Calculated properties

C4H13GaN2 in P-1; r2SCAN+rVV10; formation energy -0.13 eV atom⁻¹
Al2Te3 in Cc; r2SCAN+rVV10; hole effective mass at 12° from the c axis 0.40 mₑ; hole effective mass at 12° from the normal to the bc plane 1.6 mₑ; mh* (∥ b) 4.4 mₑ